Calculations on triclinic Ag₃Au₄Ga₄ in P1̄ with r²SCAN yield an unscreened free-carrier plasma energy ħω_p of 6.04 eV, a minimum Drude plasma frequency over polarization directions of 5.36 eV, a lowest bulk plasmon energy of 11.43 eV, a plasmonic quality factor −ε1/ε2 at 633 nm of 0.99, a solar absorptance αs (opaque) of 23 % and a T_lum (film thickness 10 nm) of 21 %. Calculations on HfPt12In3 in P4/mmm with r²SCAN yield an unscreened free-carrier plasma energy ħω_p of 3.56 eV, a minimum Drude plasma frequency over polarization directions of 3.08 eV, a lowest bulk plasmon energy of 23.05 eV, a solar absorptance αs (opaque) of 40 %, a T_lum (film thickness 10 nm) of 11 % and a width of the hyperbolic region of 0.00 eV. With r²SCAN, we obtain for orthorhombic Ca₂Ni₂Si in Immm an unscreened free-carrier plasma energy ħω_p of 4.64 eV, a minimum Drude plasma frequency over polarization directions of 1.49 eV, a lowest bulk plasmon energy of 12.69 eV, a plasmonic quality factor −ε1/ε2 at 633 nm of 0.22, a solar absorptance αs (opaque) of 41 % and a T_lum (film thickness 10 nm) of 34 %. With r²SCAN, we obtain for tetragonal CaRhGa₅ in P4/mmm an unscreened free-carrier plasma energy ħω_p of 5.32 eV, a minimum Drude plasma frequency over polarization directions of 5.08 eV, a lowest bulk plasmon energy of 14.09 eV, a plasmonic quality factor −ε1/ε2 at 633 nm of 0.39, a solar absorptance αs (opaque) of 34 % and a T_lum (film thickness 10 nm) of 19 %.